Computed values

compound & symmetry & method & remark & density of states within about 0.2 eV of the Fermi level [states/eV per atom] \\
\hline
Al₇CuBa₂ & P4̄m2 & OFR2 & doubtful & 0.369 \\
Y4AgAl3 & I4/mmm & DFT (LDA) & - & 0.618 \\